Calculated properties

| compound | space group | system | functional | remark | result |
|---|---|---|---|---|---|
| Sc2NbPt9 | P4/mmm | - | TM | - | electronic density of states near the Fermi level (within about 0.4 eV) 0.399 states/eV per atom |
| Co2AuSn4 | R-3m | - | DFT (PBEsol) | - | minimum optical phonon frequency ω_min at the Γ point (imaginary modes negative) 75.35 cm-1 |
| ordered Ta0.25Nb0.75W0.75Mo0.25 | R3m | neutral niobium on the tungsten site (next to 1 Mo, 4 Nb, 3 Ta and 6 W), 32-atom cell, chemical potentials of the pure elements | MS-B86bl | doubtful: it includes the strain energy of another functional's geometry | formation energy E_f 0.09 eV |
| Cs2NaScH6 | Fm-3m | (110) facet, 12.5 Å thin film | DFT (PBEsol) | - | E_vac − E_CBM 2.53 eV |